| compound | space group | system | functional | remark | result |
|---|---|---|---|---|---|
| amorphous In-Ga-Zn oxide (In:Ga:Zn = 1:3:2) | - | Ga atom (bonded to 4 O at 1.81 to 1.91 Å) (the higher in coupling of 2 such), defect-free, quenched sample 5 | LAK on r2SCAN geometries | such values missed their lab check; a learned potential made the glass; the sign means little, as η is near 1 | quadrupole coupling C_Q of ⁷¹Ga 12.9 MHz |
| m-ZrO$_{2}$ | - | yttrium substituting for zirconium, energetically preferred configuration in each charge state | HSE06 | not checked against measurements | change in formation energy at a hydrostatic volume change of -1.5% (charge -1, Fermi level at the valence band top) 127 meV; change in formation energy at a hydrostatic volume change of +1.5% (charge -1, Fermi level at the valence band top) -118 meV; change in formation energy at -2% biaxial strain in the (001) plane (charge -1, Fermi level at the valence band top) 328 meV; change in formation energy at +2% biaxial strain in the (001) plane (charge -1, Fermi level at the valence band top) -269 meV; change in formation energy at -1% strain under uniaxial stress along [100] (charge -1, Fermi level at the valence band top) 70 meV; change in formation energy at +1% strain under uniaxial stress along [100] (charge -1, Fermi level at the valence band top) -72 meV |
| methylated amorphous SiO$_{2}$ with 2.8 × 10¹⁴ Si-CH$_{3}$/cm² and 1.4 × 10¹⁴ OH/cm² (SiOCH model) | - | reaction O-H* + SiHCl3 → O-SiHCl2* + HCl, A = 1.45 nm², P = 10 Pa | transition-state theory on optB88-vdW//r2SCAN+rVV10 | r2SCAN+rVV10 missed its lab check on sticking probabilities; a higher saddle may lie on the way; one patch of a glass that a learned potential made; the slab may have a lower form | log10 of the net rate per site in s⁻¹, ignoring competing reactions (150 °C) -4.8; log10 of the net rate per site in s⁻¹, ignoring competing reactions (250 °C) -4.1; log10 of the net rate per site in s⁻¹, ignoring competing reactions (350 °C) -3.5; log10 of the net rate per site in s⁻¹, ignoring competing reactions (450 °C) -3.1 |
| intermediate in the gas-phase exchange of ligands between RuOF4 and AlCl3 to give RuOClF3 and AlCl2F | - | 2S+1 = 1, both reactant-side and product-side bonds present | ωB97X-D3(BJ) | - | Al-F distance (bond that the reaction forms) 1.72 Å; Al-F Mayer bond order (bond that the reaction forms) 0.78 |
| Si nitride Si-N bond cleavage by F⁻ (Si(NH$_{2}$)$_{2}$F-NHSiH$_{3}$ cluster, water as solvent) | - | microsolvated by 2 additional waters, etchant at 1 mol L⁻¹, second alternative to the lowest-energy path found, associative mechanism | PBE0-D3(BJ)/SMD//B3LYP-D4 | this method missed its lab check; ωB97M-V's Si-N barriers are far below those from measured etch rates | Gibbs energy barrier at 25 °C (largest rise from the reactants or any minimum reached first) 77.7 kJ/mol |
| cleavage of free MnCl(CO)$_{5}$⁺ into MnCl(CO)$_{4}$ and CO with the charge remaining on MnCl(CO)$_{4}$ | - | - | ωB97M-V//ωB97X-D3(BJ) | not checked against measurements; far from the other functionals; the double hybrid and the other functionals disagree; a ground state's spin is unsure | dissociation energy at 0 K 0.10 eV |
| gaseous In(CH2tBu)Cl2 | - | name: dichloro(neopentyl)indium | ωB97M-V without VV10//ωB97X-D3(BJ) | - | dipole moment 4.40 D |
| ZrO$_{2}$ etching by aqueous HF$_{2}$⁻ plus NH$_{4}$⁺ (cluster Zr(OH)$_{3}$-OZr(OH)$_{3}$, Zr-O bond broken) | - | microsolvated by 3 additional H2O, c(preassociated etchant) = 1 mol/L, entering ligand first adds to the metal center | LC-ωPBE-D3(BJ)/SMD//B3LYP-D4 | this method missed its lab check; the change with temperature is unreliable; rough, as its top isn't a saddle; the metal has fewer neighbors than in many solids, so may react far more easily than its film; the metal may hold too few waters; ωB97M-V's barriers on metals are below measured ones; forms with a further bridge, which can be much lower, were left out | log10 of the Eyring rate per bond in s⁻¹ (80 °C, 1 mol/L of preassociated etchant) 5.1 |
| Ir(111) (clean surface) | - | surface Ir atom (bonded to 9 Ir, and to Mo of the adsorbate; level with the adsorbate-free surface's top heavy atom) beside intact adsorbed MoOCl4, coverage 0.98 × 10¹⁴ cm⁻² | RPBE ΔSCF on r2SCAN+rVV10 geometries | its lab check passed, but had no case like this; partly dissociated, with a bond stretched by over 18%; at best metastable, as a reacted form is lower | core-level Ir 4f7/2 binding energy (from the Fermi level, calibrated to one measured line) 60.54 eV; core-level Ir 4f7/2 binding-energy shift (relative to the substrate's own line) -0.27 eV |
| O_i in low-density a-InGaZnO$_{4}$ (ρ = 5.24 g/cm³) | - | charge -2, as an oxide ion, with O bonded to Ga at 2.06 Å, Zn at 2.08 Å, In at 2.13 Å, In at 2.21 Å | r2SCAN | a learned potential made the glass | highest harmonic wavenumber of the defect's atoms, with the host held 527 cm-1; Bader charge of that O -1.30 e |
| silicon nitride Si-N hydrolysis (aqueous, H$_{2}$PO$_{4}$⁻-assisted, cluster model Si(NHSiH$_{3}$)$_{2}$(OH)-NHSiH$_{3}$) | - | explicit solvation by 3 further H2O, 1 mol dm⁻³ etchant, by an associative mechanism | PBE0-D3(BJ)/SMD//B3LYP-D4 | this method missed its lab check; in ωB97M-V/SMD it lies below a neighboring minimum, so is no barrier from that side | Gibbs energy of the third transition state relative to the separated reactants (Si-N breaks, 25 °C) 37.5 kJ/mol |
| interstitial Ti inside the layer in free-standing monolayer 2H-MoSe2 | - | - | HSE06 | the same atoms are lower as another defect; such sites, shapes and spins missed their lab check | net spin moment (charge +1) 1 μB; distance from the Ti atom to its nearest neighbour, Se (charge +1) 2.36 Å; Bader charge of the Ti atom (charge +1) 1.43 e; net spin moment (charge 0) 0.0 μB; distance from the Ti atom to its nearest neighbour, Mo (charge 0) 2.35 Å; Bader charge of the Ti atom (charge 0) 1.33 e |
| the gas-phase ion-pair formation e⁻ + SnO(OH) → Sn(OH)⁺ + O⁻ + e⁻ | - | - | PBE0-D3(BJ)//ωB97X-D3(BJ) | not checked against measurements | thermochemical threshold energy at 0 K 8.88 eV |
| W(CO)$_{6}$ over a complete fcc-hollow H adlayer on Ru(0001) | - | molecular adsorbate, areal density 0.99 nm⁻² | r2SCAN+rVV10 | - | deformation energy of the surface 0.00 eV; deformation energy of the adsorbate 0.01 eV; interaction energy of the deformed adsorbate and surface -0.49 eV; nonlocal dispersion term of the adsorption energy -0.42 eV |
| amorphous HfO2 on amorphous Al2O3 | - | Al atom (bonded to 5 O at 1.83 to 1.96 Å; 1.6 Å from the defect's centre; 0.1 Å into the amorphous HfO2 from the interface) at an O vacancy (charge +2; 1.7 Å into the amorphous HfO2 from the interface) in a stack | HSE06 ΔSCF | atoms' shifts narrowly missed their lab check; one small model of the interface; includes a wider rearrangement of the stack; the frozen core made Al's shifts 12% off in test molecules; the band offset between the layers probably has the wrong sign | core-level Al 2p binding-energy shift (relative to the mean line inside the amorphous Al2O3 without the defect) 0.90 eV |
| Ta$_{4}$N$_{5}$ | I4/m, no. 87 | interstitial cobalt diffusion | PBEsol on r2SCAN geometries | not checked against measurements; a lower path may be missing | migration barrier (in all three dimensions) 4.50 eV; solution energy at the highest saddle (against bulk Co) 6.63 eV |
| a free-standing (11-20) film of 10 cation layers cut from wurtzite (P63mc) ZnO | - | with 4 H2O taken up on each face per 29 Å² cell | one-shot HSE06 on r2SCAN+rVV10 orbitals and geometries | the same calculation in r2SCAN+rVV10 missed its lab check | surface energy (mean of both faces, relative to the crystal and free H2O at 0 K) -0.6 J/m²; energy change from the bare film (per H2O taken up, negative if favorable) -0.733 eV |
| zircon-type HfSiO$_{4}$ | - | oxygen monovacancy, q = -1, S = 1/2, approximate Cs symmetry | DD-PBE0 on HSE06 geometries | this charge is never the stable one | net spin on all the Hf atoms 0.63 electrons; net spin on all the O atoms 0.26 electrons; net spin on all the Si atoms 0.11 electrons |
| C | Fd-3m | in hydrostatic tension | r2SCAN | - | strain energy (at 0.8% mean linear strain) 4.3 meV/atom; strain energy (at 2% mean linear strain) 26.7 meV/atom; strain energy (at 4% mean linear strain) 102.0 meV/atom; strain energy (at 6% mean linear strain) 218.2 meV/atom; strain energy (at 8% mean linear strain) 368.4 meV/atom; strain energy (at 10% mean linear strain) 546.7 meV/atom |
| GaN | - | silver substituting for gallium | DD-RSH-CAM | less sure for a partly filled d or f shell | transition level above valence band (+1/0) 1.16 eV; transition level below conduction band (+1/0) 2.47 eV; transition level above valence band (0/-1) 1.61 eV; transition level below conduction band (0/-1) 2.03 eV; transition level above valence band (-1/-2) 2.18 eV; transition level below conduction band (-1/-2) 1.45 eV |
| cyclo[CH2CH2CHCHCH] adsorbed on Mo/N-terminated β-Mo2N(001) | - | - | optB88-vdW//rev-vdW-DF2 | the same calculation in rev-vdW-DF2 missed its lab check | formation energy (against CH4(g) and H2(g)) 3.27 eV |
| substrate-free Hf$_{0.5}$Zr$_{0.5}$O$_{2}$ film 5 cation layers thick, cut parallel to the (210) plane of the antipolar Pbca crystal | - | Miller indices referred to a 10.0 × 5.2 × 5.1 Å cell, alternating Hf and Zr planes, clean surface | r2SCAN+rVV10 | not checked against measurements; the k-mesh can miss a band edge | electron affinity (from the bulk band edge, face with the higher vacuum level) 1.94 eV; electron affinity (from the bulk band edge, face with the lower vacuum level) 1.74 eV |
| 1T-PtSe$_{2}$ monolayer, free-standing, with one top-side Se point vacancy and one Hf atom | - | - | r2SCAN+rVV10 | not checked against measurements; may not be converged; from below, a trap on the path costs more to leave | barrier to pass through the sheet from where it lands (from above) 3.63 eV; barrier to pass through the sheet from where it lands (from below) 0.20 eV |
| the fcc Cu(111) / 4 atomic planes of hcp Ti(0001) / hcp Ru(0001) junction | - | listed from the bottom up, matched at 19:13:16 surface cells, strained by up to 2.4%, each crystal's close-packed rows turned from the last one's by 10° then 14° | r2SCAN | an idealized interface | interlayer spacing (between the Ti and the upper Ru) 2.13 Å; shortest Ti-Ru distance (between the Ti and the upper Ru) 2.31 Å |